DFT results

A Ga atom (bonded to 4 O at 1.83 to 1.93 Å) in amorphous In-Ga-Zn oxide (In:Ga:Zn = 1:4:1) (defect-free, quenched sample 5) was studied in r2SCAN (remark: such values missed their lab check; a learned potential made the glass; the sign means little, as η is near 1), where its ⁷¹Ga quadrupolar coupling constant C_Q equals -15.5 MHz and its EFG asymmetry parameter η equals 0.96.
substitutional N on the O site in amorphous Ga-Zn-O (Ga:Zn = 1:1) (at an O site originally bonded to Ga at 1.85 Å, Ga at 1.89 Å, Zn at 1.97 Å) was studied in HSE06 (remark: a learned potential made the glass; not checked against measurements, and a related check on crystals missed; a single hole may be bound too weakly; one site in one model; includes a lasting rearrangement of the glass), where its effective two-electron correlation energy (U_eff) equals 0.08 eV.
The reaction MoO2Cl2 → MoO2Cl* + Cl* (dissociative adsorption) on bare Pt(111) (1.07 nm² cell) was studied in rev-vdW-DF2//r2SCAN+rVV10 (remark: r2SCAN+rVV10 missed its lab check on barriers; a higher saddle may lie on the way; a lower path may exist; its electronic state is in doubt; the saddle covers only a later part of the step; the saddle covers only part of the step; the saddle may be that of another motion), where its E_a,rev equals 0.02 eV.
A surface O atom (bonded to H and Si, and to Zr of the adsorbate; level with the adsorbate-free surface's top heavy atom) beside the adsorbed product of the step O-Zr(NEtMe)3* + O3 → O-Zr(NEtMe)2(NMeCHMe-OOOH)* (earlier: Zr(NEtMe)4 binds at O-H and loses NEtMe as HNEtMe) on α-cristobalite SiO2(101) surface with 4.9 single silanol groups per nm² (coverage 0.61 per nm²) was studied in r2SCAN+rVV10 (remark: the product may have lower forms), where its O–H bond length equals 0.97 Å, its O–Si bond length equals 1.65 Å and its distance from surface O to the bonded Zr atom of the adsorbate equals 2.52 Å.
the aqueous cleavage of the Si-B bond of SiH2(OH)-BH3⁻ (a cluster model of boron-doped silicon) by OH⁻ with N(CH3)4⁺ (3 further explicit waters, etchant at 1 mol/L, its parts already together, direct path with no adduct) was studied in r2SCAN-D4/SMD//B3LYP-D4 (remark: this method missed its lab check), where its Δ‡G at 25 °C (greatest increase from the reactants or any preceding local minimum) equals 121.8 kJ/mol and its log10 of the Eyring rate constant per bond (s⁻¹) at 25 °C and 1 M preassociated etchant equals -8.6.
the Al(CH3CH(CH2)CH3)Cl adspecies on (110)-oriented RuAl ending in a mixed Al/Ru layer was studied in r2SCAN+rVV10//rev-vdW-DF2 (remark: the same calculation in rev-vdW-DF2 missed its lab check; the slab's lower magnetic state isn't used), where its energy of formation from Al(s), CH4(g), HCl(g) and H2(g) equals -0.58 eV.
Within HSE06 on r2SCAN geometries, an In atom (bonded to 6 O; 3.68 Å from the defect) at an O vacancy holding two H (charge 0; as two H on metals; the missing O was bonded to 3 In and 1 Ga; nearest metals Ga at 1.9 Å, In at 2.3 Å, In at 2.4 Å, In at 2.8 Å and Zn at 3.3 Å) in amorphous InGaZnO4 of low density (5.53 g/cm³) (remark: such values missed their lab check, which had only other elements; a learned potential made the glass; includes a lasting rearrangement of the glass) is found to have a QCC C_Q for In-115 of -214 MHz.
The reaction La-O + CH3OH → La-OCH3 + H-O of one molecule with one La-O bond in a-LaAlO3 (at one 2.64 Å bond picked as typical, with the attacked La bonded to 7 O, and the leaving O to 2 Al and 1 La at angles of 92° and 113° to the bond) was studied in transition-state theory on r2SCAN+rVV10 (remark: not checked against measurements; a learned potential made the glass; other bonds change too; rough, as the saddle's unstable mode wasn't resolved; the attacked bond doesn't fully break; no tunnelling or back reaction), where its log10 of the attempt frequency in s⁻¹ at 25 °C, including the zero-point energy factor equals 13.0, its log10 of the attempt frequency in s⁻¹ at 400 °C, including the zero-point energy factor equals 12.8 and its log10 of the attempt frequency in s⁻¹ at 900 °C, including the zero-point energy factor equals 12.8.
Within r2SCAN+rVV10//rev-vdW-DF2, the reaction of adsorbed Ti(CH3) with adsorbed H to give adsorbed Ti and adsorbed CH4 on Si/Ti-terminated Ti5Si3(0001) (remark: the same calculation in rev-vdW-DF2 missed its lab check; run without spin, with rev-vdW-DF2's change with spin added; the program warned about an electronic state; the saddle is only one stage's, and another may be higher; DFT didn't follow the whole path) is found to have an E_act vs. separately adsorbed reactants of 1.76 eV.
Within HSE06, Ti on Al's site in InAl3P4 in P-43m (an ordered alloy) (remark: this method missed its lab check) is found to have a most positive stable charge state of 1 e and a minimum stable charge q_min of -1 e.
The N_O-N_O associate in rutile GeO2 in P4_2/mnm (charge +1, spin 1/2, about C1 symmetry, nucleus: N with 1 N at 1.44 Å and 3 Ge at 1.92 to 2.08 Å, part of the defect, 1.44 Å from the atom with the most spin) was studied in HSE06 (remark: this charge is never the stable one), where its p contribution to the site's PAW-sphere spin magnetisation equals 0.060 electrons.
the gas-phase reaction Hf(CH3O)(MeCp)2(CH3) + B(OH)(OSiH3)2 → Hf(OB(OSiH3)2)(CH3O)(MeCp)2 + CH4 (second reactant: a molecular model of boron's hydroxyl; surface modeled: silica) was studied in ωB97M-V//ωB97X-D3(BJ) (remark: not checked against measurements; another of the model's groups binds in the highest saddle, which may lie too low), where its enthalpy barrier at 298 K with respect to the free reactants on the singlet potential energy surface equals 10.8 kJ/mol.
the elementary step MoO2I2* → MoO2I* + I* on I-covered Mo(321) with 5.4 preadsorbed I atoms per nm² (1.11 nm² cell) was studied in harmonic transition-state theory on RPBE//rev-vdW-DF2 (remark: the layer rearranges into a higher form than its reference, and a lower one may exist; the saddle has no imaginary mode on a rigid slab; may be too fast, as any rise to the separated fragments isn't counted), where its lg(k_fwd/s⁻¹) at 200 °C equals -2.2, its lg(k_fwd/s⁻¹) at 300 °C equals 0.4 and its lg(k_fwd/s⁻¹) at 400 °C equals 2.3.
the product-side complex in the gas-phase protolytic ligand exchange RuHCl(CO)3 + H2 → RuH2(CO)3 + HCl (singlet) was studied in ωB97X-D3(BJ), where its H–Cl distance (bond formed in the reaction) equals 1.28 Å and its H-Cl Mayer bond order (bond formed by the reaction) equals 0.95.
CH3OH(ads) → CH3(ads) + OH(ads) on Cp-precovered Ru(0001) (1.3 (Cp) per nm²) (1.59 nm² cell) was studied in optB88-vdW//rev-vdW-DF2 (remark: not checked against measurements), where its reaction energy at infinite separation of the adsorbed species equals -0.83 eV.
an O dangling bond (backed by one Si) with added H near the interface of amorphous SiO2 on monolayer MoS2 (0.8 Å into the amorphous SiO2 from interface 2) was studied in HISS (remark: one site in one model; includes a wider rearrangement of the stack; a lower structure may be missing; the same calculation in HSE06 missed its lab check), where its E_bind of H (isolated-atom reference, positive = stable against loss of the atom), same charge 0 with and without the atom equals 5.37 eV and its binding energy relative to a free H atom, positive if bound, Fermi level at the valence-band top of 1L MoS2 equals 4.21 eV.
Nb on Al's site in MgAl2O4 spinel in Fd-3m was studied in DD-RSH-CAM, where its no-phonon line energy for electron trapping by the defect in charge state +2 equals 4.76 eV, its reorganisation energy λ for electron capture by a centre of charge +2 equals 1.33 eV, its mean energy of the phonons coupled to electron capture by a center of charge +2 equals 92 meV, its lower limit on the Huang–Rhys factor for electron capture by a center of charge +2 equals 14.6, its classical electron capture barrier for charge state +2 equals 2.21 eV and its E_em (radiative e⁻ capture, initial charge +2) equals 3.43 eV.
An H atom (neighbours In at 1.98 Å (which has 4 O), In at 2.01 Å (4 O), In at 2.12 Å (4 O); nearest O at 2.39 and 2.67 Å) at an O vacancy holding one H (charge -1; as H on metal; the missing O was bonded to 4 In; nearest metals In at 1.8 Å, In at 2.1 Å, In at 2.5 Å, In at 2.5 Å and Ga at 3.4 Å) in a-InGaZnO (In:Ga:Zn = 4:1:1) was studied in HSE06 on r2SCAN geometries (remark: such values missed their lab check, which had only other elements; a learned potential made the glass; it may ionize in a larger cell; metals trap two of the electrons, and in HSE06 such forms are almost never as stable as charge +1), where its C_Q (e²qQ/h) of ²H equals -0.035 MHz and its EFG asymmetry parameter η equals 0.43.
Within rev-vdW-DF2, the sublimation 1/2 Hf2(C6H15NSi)2(NMe2)4(s) → HfC10H27N3Si(g) (C6H15NSi has SMILES CC[Si]([N-2])(CC)CC) (molecular crystal, space group P21/c, 2 formula units per primitive cell, hypothetical packing copied from the Ti analogue) (remark: this method missed its lab check on differences between like compounds; this functional's sublimation energies depend on the pseudopotentials) is found to have an E_sub (no ZPE or thermal corrections) of 341.9 kJ/mol and a ΔH_sub(298 K) of 339.6 kJ/mol.
Within HSE06 ΔSCF on r2SCAN geometries, an O atom (neighbours In at 2.07 Å (which has 5 O), In at 2.08 Å (6 O), In at 2.14 Å (6 O), Zn at 2.20 Å (5 O)) in amorphous In-Zn oxide (In:Zn = 2:1) (defect-free, quenched sample 8) (remark: not checked against measurements; a learned potential made the glass) is found to have a ΔBE(O 1s) relative to the O mean in the defect-free film of -0.56 eV.
Within r2SCAN+rVV10//rev-vdW-DF2, CH4(ad) → CH3(ad) + H(ad) on Al/Co-terminated CoAl(110) precovered with Al(CH3) at 6.6 × 10¹⁴ cm⁻² (0.91 nm² cell) (remark: not checked against measurements; the layer rearranges into a higher form than its reference, and a lower one may exist; the slab's lower magnetic state isn't used) is found to have a reaction energy at infinite separation of the adsorbed species of 0.48 eV.
The point defect Hf_C in cubic diamond (C) (charge -1, spin 1/2, about D2d symmetry, nucleus: C with 4 C at 1.51 to 1.54 Å, 5.07 Å from the atom with the most spin, mean of 8 alike) was studied in PBEsol on HSE06 geometries, where its carbon-13 contact hyperfine coupling equals 8.33 MHz, its dipolar ¹³C hyperfine coupling constant T (A∥ = a_iso + 2T) equals -0.06 MHz and its site spin magnetisation (Voronoi-cell integration) equals 0.003 electrons.
Within r2SCAN molecular dynamics, one impact of a neutral 35 eV Ar atom on GaN(0001) with three Cl for every four top Ga atoms (incident along the normal, aimed at a point 0.1 Å from the middle of the widest gap between the top atoms, on a line that passes 0.89 Å from Ga 0.1 Å below the top and 0.96 Å from N 0.7 Å below the top, slab at 0 K) (remark: not checked against measurements; a longer run might end differently; one trajectory, not a mean) is found to have a number of original slab bonds still broken between the remaining atoms after relaxation of 4 and a number of new slab bonds among the atoms that stay, after relaxing of 4.
The reaction B-N + H2S → B-SH + H-N of one molecule with one B-N bond in amorphous sp² network of BN (at the bond with the lowest transition state found) was studied in rev-vdW-DF2 on r2SCAN+rVV10 geometries (remark: barely checked against measurements; the glass is a bond-switching model; probably about 0.2 eV too low, to judge by coupled cluster on molecules), where its barrier height from the molecule's lowest-energy configuration adjacent to the bond equals 0.43 eV.